Calculated properties

r²SCAN+rVV10 run on AuNa2Sb in Cmcm finished: static dielectric constant = 21
r2SCAN meta-GGA run on tetragonal strontium magnesium tungstate finished: static dielectric constant = 21
r2SCAN meta-GGA run on Al2WO6 in P-31m finished: static dielectric constant = 24
r²SCAN+rVV10 run on B2F7K in Pc finished: static dielectric constant = 5
r2SCAN meta-GGA run on BaNb2O6 (barium metaniobate) in P4 finished: static dielectric constant = 159 [measured: BaNb2O6 (hexagonal): static permittivity 42 (ceramic, microwave frequency)]
r2SCAN meta-GGA run on ordered Zr0.75Ti0.25O2 in Fmm2 finished: static dielectric constant = 39
r²SCAN+rVV10 run on InGaTe5 in I-4 finished: static dielectric constant = 22
r2SCAN meta-GGA run on SrBe3O4 in P-62c finished: static dielectric constant = 8
r²SCAN+D4 run on LiAl(CN2)2 in Pnnm finished: static dielectric constant = 10
r2SCAN meta-GGA run on Li2N2Si in I-42d finished: static dielectric constant = 10
r2SCAN meta-GGA run on La2O10SrTi3 in Cmcm finished: static dielectric constant = 59
r2SCAN meta-GGA run on LiO3RbSi in Cc finished: static dielectric constant = 7
r2SCAN meta-GGA run on Cs2O11Pb2Si4 in C2 finished: static dielectric constant = 7
r2SCAN meta-GGA run on hexagonal elpasolite AlCs2F6Na in R-3m finished: static dielectric constant = 6
r2SCAN meta-GGA run on In2TiO5 (indium titanate) in Pnma finished: static dielectric constant = 23
r2SCAN meta-GGA run on MgIn2Se4 (magnesium indium selenide) in P21/m finished: static dielectric constant = 10
r2SCAN meta-GGA run on Li2BeSiO4 (lithium beryllium silicate) in I-4 finished: static dielectric constant = 6
r2SCAN meta-GGA run on F3LiNa2 in C2/m finished: static dielectric constant = 8
r2SCAN meta-GGA run on Pb(HCO2)2 (lead formate) in P21212 finished: static dielectric constant = 15
r²SCAN+rVV10 run on P4RuSi4 in P1 finished: static dielectric constant = 16
r2SCAN meta-GGA run on Ba(IO3)2 (barium iodate) in R3 finished: static dielectric constant = 9
r2SCAN meta-GGA run on weberite-type NbO7Sm3 in C2221 finished: static dielectric constant = 30
r2SCAN meta-GGA run on MoN3Na3 in Cc finished: static dielectric constant = 10
r2SCAN meta-GGA run on SrZnOS (strontium zinc oxysulfide) in P63mc finished: static dielectric constant = 10